Crystal; Symmetry; System; Theory; Remark; Result
cubic Hf3VC4; No. 221; -; GAM; -; bulk modulus 234 GPa
rock-salt BaO; Fm-3m; at 2 GPa; DFT-r2SCAN; -; volume 20.8 Å³/atom
tetragonal MnAl2Te4; No. 121; -; HISS; -; volume 31.8 Å³/atom
monoclinic HgSn3S2Te2; No. 8; -; DFT-PBEsol; -; "density 6.011 g/cm³; mean distance to the nearest neighbour 2.787 Å; lattice constant a 8.160 Å; lattice constant b 4.703 Å; lattice constant c 12.90 Å; β of the conventional cell 102.2 °"
orthorhombic Ca2MgO3; No. 71; -; DFT-r2SCAN; -; volume 12.3 Å³/atom
rhombohedral H6O2ICl; No. 160; under biaxial strain of -3% in the (0001) plane, other dimensions fixed; PET-MAD-S 1.6+D3(BJ) (machine-learned potential); -; lowest optical phonon at the zone centre (negative if imaginary) 78.22 cm⁻¹
K2PbSeTe; P21/m; -; DFT-PBEsol; -; "mean electronic relative permittivity 5.702; long-wavelength refractive index (mean over directions) 2.388"
tetragonal NbRuRhAl; No. 99; -; PET-MAD-S 1.6 (machine-learned potential); without LO-TO splitting; highest zone-center phonon 354 cm-1